According to r2SCAN + SOC + Boltzmann transport with a constant mean free path, LaCu₂ [P6/mmm, hexagonal] (r2SCAN structure) (remark: the same calculation in r2SCAN missed its lab check; the mean Hall coefficient's sign depends on the scattering that is assumed) has a weak-field ordinary Hall coefficient at 295 K with the magnetic field along the a axis of 0.286 ×10⁻¹⁰ m³/C, an ordinary Hall resistivity per unit field ρH/B at 295 K for weak B along c (negative for electron-like conduction) of 0.015 ×10⁻¹⁰ m³/C and a direction-averaged ordinary low-field Hall coefficient RH at 295 K (negative for electrons) of 0.195 ×10⁻¹⁰ m³/C.

At the HISS level, a Si dangling bond (backed by three Si, a model of the Pb1 centre) near the interface of Si₄O₅N₂/Si(001) interface (1.0 Å into the Si from interface 2, total charge +1, reaction: Si-H → bare Si + H in a nearby bond) (remark: one path at one site in one model; the products have a lower arrangement; the same calculation in HSE06 missed its lab check) shows an energy of the final state relative to the neutral passivated site alone and a hole at the valence edge of Si of 1.73 eV.

According to HSE06, an osmium-on-silicon substitution (Os_Si) in β-silicon nitride [P6₃/m, hexagonal] (net spin 1 μB at charge -1 and 0 μB at charge -2, in a metastable form at charge -1) (remark: one charge is never the lowest (negative U); the spin is unsure; from an extrapolated curve; such barriers missed their lab check, and real ones can be far lower) has a hole capture barrier Eb (classical, CCD, initial charge state q = -2) of 0.72 eV.

At the CCSD(T)//ωB97X-D3(BJ) level, the gas-phase dissociative electron attachment e⁻ + ZrH2Cl2 → ZrH2Cl⁻ + Cl (remark: not checked against measurements; a ground state's spin is unsure) shows a thermochemical threshold at 0 K of 4.19 eV.

According to DD-PBE0, a single N-for-O substitution in amorphous-phase In₂O₃ (at an O site originally bonded to In at 2.17 Å, In at 2.18 Å, In at 2.29 Å, In at 2.37 Å) (remark: a learned potential made the glass; not checked against measurements, and a related check on crystals missed; a single hole may be bound too weakly; one site in one model) has a trap depth Ec − Et (+1/0) of 0.02 eV, a trap depth Ec − Et (0/-1) of 0.13 eV, a trap level Et − Ev (+1/0) of 2.59 eV and a trap level Et − Ev (0/-1) of 2.48 eV.

At the RPBE//rev-vdW-DF2 level, the reaction Ru(EtCp)(dmpd)* → Ru(CH3C(CH)CHC(CH2)CH3)(EtCp)* + H* on Ru(10-15) (dmpd: 2,4-dimethylpentadienyl) (remark: this method puts whole depositions too far uphill) shows a reaction energy for separately adsorbed reactants and products of -1.04 eV.

At the HSE06 on r2SCAN+rVV10 geometries level, a free-standing HfO₂ slab (parent phase: tetragonal P42/nmc, orientation: (112), cation layers: 8) (indexed on a 3.6 × 3.6 × 5.2 Å cell, at +3% biaxial strain, bare) (remark: not checked against measurements) shows an energy of the corresponding bulk at the same strain with respect to unstrained monoclinic (P21/c) bulk of 195.5 meV per cation.

According to HSE06 on r2SCAN+rVV10 geometries, Pca2₁ ZrO₂ with 3.12% Ca on cation sites, compensated by vacancies on 1.56% of O sites ((001) film at -2% biaxial strain, one quasi-random Zr31CaO63 cell, uniform polarization reversal through the tetragonal structure) has a calculated E_gap (at the transition state) of 5.34 eV.

According to HSE06, V_O–S complex near the a-SiO₂/a-InGaZnO₄ interface, model 2 (2.3 Å into the amorphous InGaZnO4 from interface 1) (remark: one site in one model; the defect moves or rebonds away from this site; an unsure charge correction; a lower structure may be missing; includes a wider rearrangement of the stack; not checked against measurements) has a passivation reaction energy (negative if exothermic) exchanging atoms with orthorhombic S8 (Fermi level at mid-gap of amorphous InGaZnO4) of 1.97 eV and a passivation reaction energy using H₂S as the source and giving off H₂ (negative for exothermic), with EF at mid-gap of amorphous InGaZnO₄ of 2.40 eV.

At the r2SCAN-D4/SMD//B3LYP-D4 with 12 explicit outer waters level, the aqueous half-reaction [RuF5(H2O)]⁻ + e⁻ ⇌ [RuF5(H2O)]²⁻ (remark: the method's mean absolute error on like measurements is 0.30 V) shows a standard reduction potential vs. SHE of 0.10 V.

According to PBEsol, nonpolar layered hexagonal AlN in which the layers are held flat and yttrium substitutes for 16.7% of the cations by filling neighboring basal layers in sequence (stress-free, Al40Y8N48 cell) (remark: not checked against measurements) has a cell parameter a of 3.459 angstrom and a cell length c of 4.268 angstrom.

According to r2SCAN, the nitrogen-carbon pair (N_O–C_Al) in α-alumina (charge 0, C1 symmetry, atom: the defect's N, with 1 C and 3 Al as neighbours) has a largest principal self-force constant with all other atoms frozen of 59.4 eV/Å², an on-site IFC (intermediate axis, other atoms fixed) of 25.3 eV/Å² and a minimum principal value of the onsite force-constant tensor Φii (all other atoms clamped) of 13.0 eV/Å².